Simulation summary

LiSr₂Fe₂N₃ (lithium strontium iron nitride) [C2/c], neutral N vacancy (6-fold site), 32-atom cell, from the pure elements by GGA-PBEsol → formation enthalpy 2.71 eV
HfCo₆Si₆ (hafnium cobalt silicide) [P6/mmm] by HSEsol → density of states N(E) averaged over approximately EF ± 0.4 eV 0.316 states/eV per atom
ordered In₀.₅Ga₀.₅S₀.₅Se₀.₅ [P3m1] by r2SCAN+D3(BJ)-ATM → cell volume per atom 25.6 Å3/atom
Sc2Pd2Sn [R-3m], (0001) surface, 14.7 Å film by GGA-PBEsol → density of states N(E) averaged over approximately EF ± 0.2 eV 0.612 states/eV per atom
Ta₃Nb₂Fe intermetallic [Cmmm] by r²SCAN → density of states N(E) averaged over approximately EF ± 0.2 eV 1.022 states/eV per atom, spin polarisation in the vicinity of the Fermi level 9.20 %, max. atomic spin moment ms 1.862 μ_B
HfZr₂SnS₈ (hafnium zirconium tin sulfide) [P3m1], Sb at the S position (site 1 of 8), 1 in 24 by rVV10 (remark: doubtful: the moment doesn't fit the electron count, so bands are partly filled on this k-mesh) → M_tot per cell 0.750 μ_B, max. atomic spin moment ms 0.166 μ_B
K₂Pb₂Ge₂O₇ [P3̄], Ba at the K position, 1 in 6 by LDA → calculated widest gap in the density of states around EF 2.905 eV, calculated energy gap between occupied and unoccupied states 0.000 eV
TaRu₃B (tantalum ruthenium boride) [Pm3̄m], Nb at the Ta position, 1 in 8 by GGA-PBEsol → density of states N(E) averaged over approximately EF ± 0.4 eV 0.308 states/eV per atom
BiSbSSe2 [P2/m] by r2SCAN+D3(BJ) → average distance from Bi to its 6 nearest neighbors 2.896 Å, average distance from Sb to its 6 nearest neighbors 2.854 Å
ordered In₀.₈₇₅Ga₀.₁₂₅As₀.₅Sb₀.₅ [Pm], P at the As position (site 4 of 4), 1 in 8 by GGA-PBEsol → substitutional energy 0.02 eV
RuAsTe(001) surface [P2₁/c], 11.7 Å film by LDA (remark: doubtful: it includes the strain energy of another functional's geometry) → surface energy 1.29 J/m2
Ru2Ni [Cmcm], (001) surface, 8.4 Å film by r²SCAN → calculated E_gap 0.00 eV
SrPdZnGa₂ intermetallic [I4̄m2], neutral Pd vacancy, 25-atom cell, from the pure elements by vdW-DF2 (remark: doubtful: it includes the strain energy of another functional's geometry) → formation enthalpy 1.00 eV
SrAgVTe3 [P21/m], (010) surface, 8.4 Å film by r²SCAN → total magnetic moment per atom 0.33 μB per atom
Ba₂Zr₃O₈ (barium zirconium oxide) [C2/m], neutral O vacancy (site 1 of 3), 26-atom cell, from the pure elements by HSE (remark: doubtful: it includes the strain energy of another functional's geometry) → formation enthalpy 6.63 eV
Hf₃Ta₂NbC₆ (hafnium tantalum niobium carbide) [P3m1], Ti at the Hf position (site 2 of 3), 1 in 9 by PET-OMAD-S (machine-learned potential) → substitutional energy 0.32 eV